* YbOs2Si2 (ytterbium osmium silicide) (#139), recoil-free γ-ray resonance absorption by osmium-189: r²SCAN isomer shift against a source of ¹⁸⁹Ir (Os) 0.13 mm/s, quadrupole coupling (Os) 16.18 mm/s, field gradient Vzz (Os) 22.7 ×10²¹ V/m², field gradient's asymmetry (Os) 0.02
* OsRbH2Cl8 (#2), recoil-free γ-ray resonance absorption by osmium-189: r2SCAN+rVV10 isomer shift against a source of ¹⁸⁹Ir (Os) 0.13 mm/s, quadrupole coupling (Os) 4.44 mm/s, field gradient Vzz (Os) 6.24 ×10²¹ V/m², field gradient's asymmetry (Os) 0.97
* LuOs2Si2 (I4/mmm), 189Os Mössbauer spectrum: r²SCAN isomer shift against a source of ¹⁸⁹Ir (Os) 0.18 mm/s, quadrupole coupling (Os) 12.83 mm/s, field gradient Vzz (Os) 18.0 ×10²¹ V/m², field gradient's asymmetry (Os) 0.00
* CaMg2OsH8 (calcium magnesium osmium hydride) (#164), recoil-free γ-ray resonance absorption by osmium-189: r²SCAN isomer shift against a source of ¹⁸⁹Ir (Os) -0.05 mm/s, quadrupole coupling (Os) 0.82 mm/s, field gradient Vzz (Os) 1.15 ×10²¹ V/m², field gradient's asymmetry (Os) 0.00